Relaxed structures from a DFT study of these cases:
- an As dangling bond (backed by one As, one Ga and one In) with added NH2 near the interface of Al2O3 on As-terminated In0.5Ga0.5As(001)
- an As dangling bond (backed by one As, one Ga and one In) near the interface of Al2O3 on As-terminated In0.5Ga0.5As(001)

They can include metastable forms and reference structures, such as a clean host or a free molecule. Learned potentials proposed many of the starting structures, and made any amorphous part.

A periodic cell (Al58As56Ga24H5In24NO81), relaxed in r2SCAN:
249
Lattice="11.849 0 0 0 11.7451 0 -0.5169 -0.4714 31.2563" pbc="T T T"
As 0.924 0.749 0.214
As 7.939 2.078 0.237
As 4.133 4.72 0.202
As 8.112 7.754 0.249
As 10.65 4.854 0.397
H 5.242 5.744 0.39
As 0.674 6.521 0.495
As 3.464 9.369 0.633
As 9.597 9.714 0.633
In 11.802 2.771 1.556
In 5.788 8.734 1.553
Ga 2.645 11.487 1.597
Ga 8.52 0.018 1.744
In 5.718 2.956 1.684
Ga 2.623 5.73 1.902
Ga 9.002 5.957 1.852
In 11.69 8.63 1.882
As 4.1 1.322 3.007
As 10.082 1.405 3.102
As 7.386 4.436 3.105
As 4.184 7.208 3.179
As 7.248 10.19 3.203
As 1.414 4.13 3.292
As 1.392 10.155 3.299
As 10.131 7.304 3.507
In 5.652 -0.06 4.634
Ga 8.69 2.852 4.569
Ga 2.845 2.744 4.672
In 5.716 5.738 4.689
Ga 2.807 8.662 4.669
In 11.586 11.644 4.665
In 11.715 5.663 4.769
Ga 8.648 8.773 4.761
As 1.419 1.319 6.124
As 7.32 1.385 6.067
As 4.124 10.176 6.138
As 4.164 4.226 6.157
As 10.018 4.251 6.153
As 1.449 7.208 6.153
As 7.282 7.253 6.157
As 10.034 10.204 6.194
Ga 8.665 -0.062 7.591
In 5.762 2.793 7.635
In 11.674 2.805 7.595
Ga 2.787 5.729 7.589
Ga 8.67 5.778 7.593
In 5.715 8.729 7.643
In 11.664 8.682 7.604
Ga 2.758 11.612 7.619
As 4.137 1.335 9.092
As 10.056 1.355 9.055
As 1.404 4.303 9.061
As 7.318 4.32 9.081
As 4.113 7.208 9.055
As 10.041 7.231 9.072
As 1.402 10.152 9.087
As 7.33 10.215 9.079
In 11.65 -0.11 10.536
Ga 2.775 2.844 10.52
Ga 8.714 2.847 10.493
In 11.621 5.74 10.542
Ga 2.755 8.65 10.538
Ga 8.699 8.745 10.54
In 5.742 -0.105 10.595
In 5.678 5.761 10.554
As 1.384 1.416 11.966
As 7.357 1.442 11.994
As 10.062 4.233 12.02
As 1.356 7.202 12.012
As 7.284 7.26 11.961
As 4.151 10.094 11.98
As 10.098 10.175 12.037
As 4.106 4.287 12.062
Ga 2.777 -0.103 13.308
Ga 8.618 5.732 13.345
Ga 8.771 0.009 13.422
In 5.788 2.88 13.532
Ga 2.653 5.721 13.505
In 5.731 8.667 13.546
In -0.169 2.821 13.568
In -0.171 8.672 13.561
As 4.146 1.292 14.779
As 9.907 7.121 14.837
As 1.462 10.302 14.847
As 7.396 10.307 14.804
As 4.018 7.169 14.949
As 7.308 4.45 15.034
As 10.118 1.368 15.097
As 1.367 4.263 15.14
Ga 8.707 8.795 16.229
In 5.721 -0.101 16.311
Ga 3.102 9.053 16.279
Ga 2.776 2.545 16.399
Ga 8.685 2.937 16.409
In 11.403 5.645 16.528
In -0.163 -0.214 16.633
In 5.527 5.757 16.567
As 0.275 8.084 16.808
As 6.655 7.986 17.516
H 8.458 0.37 17.729
As 4.551 3.548 17.745
As 2.078 0.612 17.776
As 7.355 1.413 17.755
N 1.9 8.484 17.839
As 10.458 9.467 17.886
As 4.902 9.715 17.872
As 9.926 4.418 18.294
H 2.262 7.709 18.385
H 1.79 9.28 18.464
Al 3.004 3.956 19.441
O 9.619 -0.232 19.76
O 1.403 4.678 19.754
O 6.878 5.896 19.823
Al -0.168 3.752 19.876
Al 6.944 7.837 19.919
O 0.006 1.97 19.995
Al 8.632 5.696 19.981
Al 1.582 1.068 20.086
Al 7.468 1.757 20.188
O 6.965 9.595 20.226
O 4.498 0.36 20.324
O 8.785 7.468 20.412
Al 10.41 1.059 20.518
O 9.135 2.333 20.543
Al 8.341 10.671 20.519
O 3.818 5.165 20.568
Al 5.615 10.81 20.564
O 2.746 2.512 20.657
O 6.098 2.803 20.71
Al 4.5 1.97 20.773
O 7.115 0.169 20.903
Al 5.475 5.747 20.876
Al 2.131 5.838 21.057
O 5.449 7.514 21.072
O 1.153 -0.131 21.267
O 2.631 7.53 21.379
O 11.143 3.878 21.602
O 8.735 4.958 21.615
O 0.389 6.396 21.6
Al 9.853 8.246 21.662
O -0.298 8.9 21.837
O 9.143 9.875 21.885
Al 9.335 3.328 22.031
Al 4.147 8.323 22
O 4.734 10.037 21.99
O 10.513 0.743 22.295
O 6.238 5.137 22.408
Al 1.084 7.861 22.384
Al 0.659 10.409 22.372
O 4.416 2.664 22.503
Al 6.181 3.336 22.466
O 1.984 4.769 22.514
Al 0.18 5.002 22.637
O 7.795 2.555 22.653
Al 2.714 3.203 22.749
Al 7.926 5.908 22.926
O 9.301 7.164 22.993
O 1.942 9.398 23.027
Al 9.747 10.854 23.224
O 1.243 2.419 23.31
Al 11.413 1.854 23.351
Al 4.8 10.977 23.556
O 5.895 0.746 23.742
O 10.1 3.008 23.688
O 4.105 7.714 23.703
O 11.422 10.727 23.824
O 8.475 0.023 24.007
Al 7.475 1.48 24.018
O 3.537 0.514 24.105
O 1.241 7.296 24.081
O 7.097 7.075 24.217
O 6.115 3.152 24.315
O 11.443 5.178 24.322
Al 4.639 1.938 24.433
O 8.31 4.861 24.39
O 6.139 10.004 24.353
O 9.068 9.441 24.533
O 3.226 3.298 24.616
Al 8.819 7.719 24.625
Al 2.589 8.566 24.557
Al 5.4 7.187 24.772
O 3.774 9.967 24.836
Al 9.956 4.306 24.912
O -0.031 1.402 25.026
Al 7.718 10.445 24.951
Al 6.68 4.622 25.113
Al 1.529 2.389 25.213
O 5.123 5.482 25.262
Al 0.826 6.081 25.319
Al -0.126 -0.289 25.405
Al 3.028 -0.3 25.662
O 7.902 1.661 25.809
Al 3.61 4.615 25.805
O 2.486 5.899 25.934
O 1.365 10.736 25.931
O 9.578 6.954 25.956
Al 5.324 9.847 25.977
O 0.983 3.689 26.236
O 2.464 1.298 26.278
O 4.945 1.963 26.258
O 5.332 8.089 26.305
O 2.245 8.433 26.316
O 10.317 0.029 26.481
O 9.86 3.456 26.454
Al 9.533 1.662 26.602
O 7.111 10.253 26.586
Al 6.558 2.321 26.767
O 6.819 4.085 26.758
O 0.306 6.705 26.9
O 4.42 11.106 26.868
Al 10.595 7.54 27.24
O 11.153 9.24 27.257
Al 1.147 9.549 27.337
O 3.52 3.852 27.446
Al 3.504 2.031 27.533
Al 2.153 6.976 27.473
Al 1.106 3.656 27.975
Al 5.212 7.615 28.04
Al 10.627 10.811 27.988
O 3.842 6.521 28.243
Al 9.695 3.702 28.309
Al 7.693 10.011 28.25
O 9.385 1.924 28.374
O 6.903 2.013 28.43
Al 6.76 4.841 28.351
O 6.595 6.578 28.417
O 8.414 8.458 28.356
O 0.468 11.122 28.367
O 1.856 2.129 28.609
Al 4.754 11.211 28.636
O 11.357 4.098 28.685
O 1.688 5.29 28.696
O 1.778 8.437 28.657
O 9.051 11.106 28.717
O 8.468 4.908 28.762
O 10.348 6.752 28.832
O 4.706 9.153 28.775
O 4.457 1.331 28.896
Al 3.623 4.886 28.973
O 6.549 11.163 29.006
Al 8.446 6.856 29.091
Al 8.003 0.798 29.209
O 5.427 4.091 29.217
O 2.975 11.033 29.17
Al 1.553 0.456 29.341
Al -0.082 5.727 29.354
Al 3.062 9.272 29.58
Al 5.671 2.347 29.702
H 9.508 9.445 30.461

A periodic cell (Al58As56Ga24H5In24NO81), relaxed in HSE06:
249
Lattice="11.849 0 0 0 11.7451 0 -0.5169 -0.4714 31.2563" pbc="T T T"
As 0.939 0.752 0.228
As 7.956 2.102 0.239
As 4.151 4.711 0.191
As 8.123 7.746 0.265
As 10.647 4.813 0.369
H 5.252 5.739 0.404
As 0.649 6.486 0.463
As 3.472 9.349 0.639
As 9.602 9.693 0.644
In 5.799 8.722 1.549
In 11.803 2.758 1.564
Ga 2.66 11.472 1.601
Ga 8.528 0.004 1.738
In 5.718 2.932 1.674
Ga 9.01 5.918 1.84
Ga 2.616 5.71 1.874
In 11.695 8.59 1.867
As 4.12 1.293 3.013
As 10.093 1.376 3.105
As 7.386 4.399 3.101
As 4.191 7.178 3.159
As 7.26 10.165 3.202
As 1.418 4.113 3.287
As 1.393 10.116 3.285
As 10.146 7.263 3.497
Ga 8.691 2.812 4.571
In 5.663 11.644 4.639
Ga 2.848 2.708 4.667
In 5.713 5.702 4.676
Ga 2.81 8.619 4.657
In 11.589 11.594 4.657
In 11.721 5.629 4.772
Ga 8.657 8.727 4.757
As 1.423 1.265 6.117
As 7.328 1.336 6.077
As 4.137 10.122 6.132
As 4.182 4.179 6.155
As 10.034 4.203 6.153
As 1.461 7.16 6.159
As 7.288 7.198 6.153
As 10.053 10.15 6.197
In 5.769 2.741 7.641
In 11.678 2.742 7.589
Ga 2.8 5.669 7.594
Ga 8.678 5.718 7.596
In 11.676 8.623 7.61
In 5.721 8.668 7.636
Ga 2.766 11.551 7.615
Ga 8.675 11.624 7.596
As 4.158 1.259 9.091
As 10.073 1.292 9.064
As 1.411 4.227 9.059
As 7.334 4.251 9.096
As 4.146 7.136 9.064
As 10.059 7.162 9.078
As 1.417 10.084 9.097
As 7.337 10.142 9.079
Ga 2.782 2.754 10.514
Ga 8.727 2.771 10.52
In 11.629 5.653 10.541
Ga 2.78 8.571 10.54
Ga 8.701 8.662 10.543
In 11.656 11.56 10.54
In 5.708 5.691 10.575
In 5.763 11.567 10.601
As 1.389 1.327 11.976
As 7.373 1.352 12.025
As 4.133 4.18 12.041
As 1.37 7.113 12
As 7.321 7.174 11.998
As 4.204 9.995 11.992
As 10.081 10.115 12.037
As 10.09 4.15 12.05
Ga 2.804 11.537 13.286
Ga 8.667 5.654 13.401
Ga 8.77 -0.075 13.493
In 5.795 2.788 13.55
Ga 2.68 5.6 13.469
In -0.188 8.599 13.488
In -0.166 2.709 13.598
In 5.786 8.588 13.592
As 4.146 1.191 14.786
As 1.427 10.194 14.789
As 4.057 7.027 14.898
As 9.992 7.08 14.872
As 7.436 10.209 14.917
As 1.394 4.159 15.128
As 7.314 4.361 15.051
As 10.14 1.269 15.171
Ga 2.885 8.783 16.17
Ga 8.796 8.692 16.342
Ga 2.783 2.442 16.42
In 5.63 11.492 16.363
Ga 8.681 2.867 16.471
In 11.494 5.64 16.46
In 5.523 5.645 16.596
In -0.05 11.433 16.627
As 0.827 7.801 17.412
As 6.56 7.932 17.508
H 8.412 0.281 17.765
As 2.144 0.5 17.815
As 7.299 1.312 17.785
As 4.54 3.449 17.782
As 4.635 9.542 17.811
As 10.752 9.326 17.908
As 9.923 4.47 18.241
N 1.506 7.534 19.22
H 2.318 8.149 19.244
Al 2.96 3.998 19.429
O 9.624 -0.265 19.73
O 1.328 4.638 19.66
Al -0.206 3.723 19.839
O 6.846 5.952 19.831
H 0.812 8.037 19.773
Al 6.895 7.887 19.914
O -0.017 1.943 19.951
Al 8.598 5.748 19.965
Al 1.566 1.058 20.096
Al 7.457 1.762 20.214
O 6.921 9.664 20.18
O 4.557 0.392 20.316
O 3.761 5.309 20.407
O 8.764 7.521 20.395
Al 10.391 1.043 20.497
O 9.132 2.336 20.514
Al 8.338 10.685 20.521
O 2.731 2.53 20.63
Al 4.494 2.019 20.711
O 6.1 2.831 20.687
Al 5.651 10.878 20.694
Al 5.413 5.816 20.85
Al 1.993 6.073 20.758
O 7.157 0.191 20.995
O 5.436 7.577 21.101
O 1.161 -0.102 21.322
O 2.631 7.593 21.543
O 11.127 3.895 21.563
O 8.717 4.987 21.584
O 0.307 6.485 21.593
Al 9.854 8.264 21.663
O -0.301 8.933 21.878
O 9.132 9.89 21.884
Al 9.327 3.355 21.994
O 4.728 10.086 22.049
Al 4.15 8.359 22.075
O 10.514 0.757 22.271
O 1.984 4.863 22.314
Al 6.165 3.383 22.435
O 6.206 5.183 22.373
Al 0.639 10.437 22.417
O 4.398 2.732 22.455
Al 1.073 7.869 22.493
O 7.776 2.591 22.619
Al 2.7 3.319 22.648
Al 0.217 5.03 22.567
Al 7.905 5.933 22.902
O 9.259 7.197 22.98
O 1.879 9.436 23.141
Al 9.72 10.869 23.237
Al 11.427 1.899 23.294
O 1.233 2.553 23.261
O 10.081 3.01 23.645
Al 4.773 11.034 23.605
O 5.87 0.805 23.733
O 4.118 7.782 23.777
O 11.387 10.774 23.852
O 8.453 0.06 24.006
Al 7.458 1.523 23.994
O 3.522 0.574 24.114
O 7.086 7.082 24.242
O 1.242 7.275 24.157
O 6.107 3.208 24.286
O -0.393 5.172 24.273
Al 4.616 2.011 24.404
O 8.317 4.888 24.358
O 6.113 10.067 24.388
O 9.024 9.475 24.523
O 3.22 3.39 24.572
Al 8.8 7.749 24.617
Al 2.578 8.592 24.61
Al 5.404 7.229 24.823
Al 9.965 4.312 24.852
O 3.754 10.029 24.877
O 0.021 1.462 24.964
Al 7.696 10.494 24.965
Al 6.688 4.671 25.091
Al 1.548 2.489 25.151
O 5.132 5.523 25.283
Al -0.113 -0.206 25.4
Al 0.845 5.994 25.362
Al 3.009 -0.226 25.674
O 7.88 1.707 25.791
Al 3.621 4.662 25.807
O 2.528 5.969 25.972
O 9.582 7.026 25.951
Al 5.301 9.906 26.008
O 1.356 10.815 25.97
O 2.452 1.397 26.249
O 4.926 2.048 26.237
O 1.01 3.822 26.178
O 5.335 8.147 26.341
O 9.868 3.49 26.415
O 2.227 8.5 26.354
O 10.341 0.12 26.479
Al 9.501 1.717 26.594
O 7.097 10.314 26.602
Al 6.543 2.377 26.747
O 6.833 4.133 26.738
O 0.315 6.704 26.929
O 4.407 11.187 26.884
Al 10.618 7.581 27.22
O 11.147 9.289 27.262
O 3.496 3.9 27.45
Al 1.135 9.613 27.364
Al 3.496 2.083 27.521
Al 2.163 7.039 27.484
Al 1.133 3.72 27.939
Al 10.62 10.868 27.975
Al 5.217 7.669 28.071
Al 9.701 3.76 28.278
Al 6.766 4.886 28.333
O 3.843 6.583 28.282
Al 7.672 10.074 28.264
O 9.361 1.993 28.357
O 6.883 2.061 28.411
O 6.593 6.618 28.424
O 8.362 8.522 28.406
O 0.451 11.165 28.39
O 1.833 2.172 28.584
O 11.367 4.16 28.623
Al 4.741 11.271 28.648
O 8.473 4.96 28.737
O 1.704 5.327 28.705
O 1.767 8.491 28.678
O 9.04 11.171 28.695
O 10.338 6.812 28.815
O 4.703 9.214 28.786
O 4.439 1.39 28.894
Al 3.623 4.935 28.975
O 6.535 11.228 29.018
Al 8.439 6.907 29.085
Al 7.99 0.857 29.195
O 5.43 4.142 29.199
O 2.97 11.082 29.191
Al 1.545 0.505 29.346
Al -0.074 5.787 29.291
Al 3.06 9.319 29.592
Al 5.662 2.401 29.689
H 9.493 9.437 30.469
